{"compound": "pair of neutral Mg and Bi atoms in vacuum", "system": "unrestricted formalism, lowest electronic state obtained", "method": "scalar-relativistic r2SCAN", "expectation value of S² at a separation of 1.2 Å": 0.77, "expectation value of S² at a separation of 1.3 Å": 0.77, "expectation value of S² at a separation of 1.4 Å": 0.77, "expectation value of S² at a separation of 1.5 Å": 0.77, "expectation value of S² at a separation of 1.6 Å": 0.77, "expectation value of S² at a separation of 1.8 Å": 0.78}
{"compound": "pair of neutral Ne and Cs atoms in vacuum", "system": "unrestricted formalism, lowest electronic state obtained", "method": "scalar-relativistic r2SCAN", "remark": "the basis may hold a barely bound electron too tightly", "expectation value of S² at a separation of 0.35 Å": 0.75}
{"compound": "pair of neutral C and Sn atoms in vacuum", "system": "unrestricted formalism, lowest electronic state obtained", "method": "scalar-relativistic r2SCAN", "expectation value of S² at a separation of 1 Å": 0.00, "expectation value of S² at a separation of 1.1 Å": 0.00, "expectation value of S² at a separation of 1.2 Å": 0.00, "expectation value of S² at a separation of 1.3 Å": 0.00, "expectation value of S² at a separation of 1.4 Å": 0.00, "expectation value of S² at a separation of 1.5 Å": 0.00}
{"compound": "pair of neutral Sr and Cs atoms in vacuum", "system": "unrestricted formalism, lowest electronic state obtained", "method": "scalar-relativistic r2SCAN", "expectation value of S² at a separation of 1.4 Å": 3.76, "expectation value of S² at a separation of 1.5 Å": 3.76, "expectation value of S² at a separation of 1.6 Å": 0.76, "expectation value of S² at a separation of 1.8 Å": 0.76, "expectation value of S² at a separation of 2 Å": 0.88, "expectation value of S² at a separation of 2.2 Å": 0.85}
{"compound": "pair of neutral Ne and Si atoms in vacuum", "system": "unrestricted formalism, lowest electronic state obtained", "method": "scalar-relativistic r2SCAN", "expectation value of S² at a separation of 1.4 Å": 2.02, "expectation value of S² at a separation of 1.5 Å": 2.02, "expectation value of S² at a separation of 1.6 Å": 2.02, "expectation value of S² at a separation of 1.8 Å": 2.02, "expectation value of S² at a separation of 2 Å": 2.02, "expectation value of S² at a separation of 2.2 Å": 2.01}
{"compound": "pair of neutral Si and V atoms in vacuum", "system": "unrestricted formalism, lowest electronic state obtained", "method": "scalar-relativistic r2SCAN", "expectation value of S² at a separation of 0.15 Å": 0.76, "expectation value of S² at a separation of 0.2 Å": 0.91, "expectation value of S² at a separation of 0.25 Å": 0.77, "expectation value of S² at a separation of 0.3 Å": 3.75, "expectation value of S² at a separation of 0.35 Å": 3.75, "expectation value of S² at a separation of 0.4 Å": 0.76}
{"compound": "pair of neutral Co and Sr atoms in vacuum", "system": "unrestricted formalism, lowest electronic state obtained", "method": "scalar-relativistic r2SCAN", "expectation value of S² at a separation of 2 Å": 1.00, "expectation value of S² at a separation of 2.2 Å": 1.15}
{"compound": "pair of neutral Ar and Bi atoms in vacuum", "system": "unrestricted formalism, lowest electronic state obtained", "method": "scalar-relativistic r2SCAN", "expectation value of S² at a separation of 3.5 Å": 3.75, "expectation value of S² at a separation of 3.75 Å": 3.75}
{"compound": "pair of neutral Ne and Ga atoms in vacuum", "system": "unrestricted formalism, lowest electronic state obtained", "method": "scalar-relativistic r2SCAN", "expectation value of S² at a separation of 1.6 Å": 0.76, "expectation value of S² at a separation of 1.8 Å": 0.76, "expectation value of S² at a separation of 2 Å": 0.76, "expectation value of S² at a separation of 2.2 Å": 0.76, "expectation value of S² at a separation of 2.4 Å": 0.76, "expectation value of S² at a separation of 2.6 Å": 0.76}
{"compound": "pair of neutral H and Na atoms in vacuum", "system": "unrestricted formalism, lowest electronic state obtained", "method": "scalar-relativistic r2SCAN", "expectation value of S² at a separation of 0.05 Å": 0.00, "expectation value of S² at a separation of 0.07 Å": 0.00, "expectation value of S² at a separation of 0.1 Å": 0.00, "expectation value of S² at a separation of 0.125 Å": 0.00, "expectation value of S² at a separation of 0.15 Å": 0.00, "expectation value of S² at a separation of 0.2 Å": 0.00}
{"compound": "pair of neutral Si and Sb atoms in vacuum", "system": "unrestricted formalism, lowest electronic state obtained", "method": "scalar-relativistic r2SCAN", "expectation value of S² at a separation of 1.3 Å": 0.76, "expectation value of S² at a separation of 1.4 Å": 0.76, "expectation value of S² at a separation of 1.5 Å": 0.76, "expectation value of S² at a separation of 1.6 Å": 0.76, "expectation value of S² at a separation of 1.8 Å": 0.76, "expectation value of S² at a separation of 2 Å": 0.76}
{"compound": "pair of neutral Na and Ti atoms in vacuum", "system": "unrestricted formalism, lowest electronic state obtained", "method": "scalar-relativistic r2SCAN", "expectation value of S² at a separation of 0.4 Å": 0.76, "expectation value of S² at a separation of 0.45 Å": 0.75, "expectation value of S² at a separation of 0.5 Å": 0.75, "expectation value of S² at a separation of 0.6 Å": 0.75, "expectation value of S² at a separation of 0.7 Å": 0.76, "expectation value of S² at a separation of 0.8 Å": 0.78}
{"compound": "pair of neutral Y and Au atoms in vacuum", "system": "unrestricted formalism, lowest electronic state obtained", "method": "scalar-relativistic r2SCAN", "expectation value of S² at a separation of 0.35 Å": 2.01, "expectation value of S² at a separation of 0.4 Å": 2.01, "expectation value of S² at a separation of 0.45 Å": 6.01, "expectation value of S² at a separation of 0.5 Å": 6.01, "expectation value of S² at a separation of 0.6 Å": 6.01, "expectation value of S² at a separation of 0.7 Å": 2.10}
{"compound": "pair of neutral Ga and Mo atoms in vacuum", "system": "unrestricted formalism, lowest electronic state obtained", "method": "scalar-relativistic r2SCAN", "expectation value of S² at a separation of 2.2 Å": 9.02, "expectation value of S² at a separation of 2.4 Å": 9.19}
{"compound": "an isolated pair of neutral Ar and Ba atoms", "system": "lowest electronic state found, spin-unrestricted", "method": "scalar-relativistic r2SCAN", "expectation value of S² at a separation of 0.6 Å": 0.00, "expectation value of S² at a separation of 0.7 Å": 0.00, "expectation value of S² at a separation of 0.8 Å": 0.00, "expectation value of S² at a separation of 0.9 Å": 0.00, "expectation value of S² at a separation of 1 Å": 2.03, "expectation value of S² at a separation of 1.1 Å": 6.01}
{"compound": "an isolated pair of neutral Be and W atoms", "system": "lowest electronic state found, spin-unrestricted", "method": "scalar-relativistic r2SCAN", "expectation value of S² at a separation of 1 Å": 2.09, "expectation value of S² at a separation of 1.1 Å": 2.13, "expectation value of S² at a separation of 1.2 Å": 2.20, "expectation value of S² at a separation of 1.3 Å": 2.13, "expectation value of S² at a separation of 1.4 Å": 2.15, "expectation value of S² at a separation of 1.5 Å": 2.14}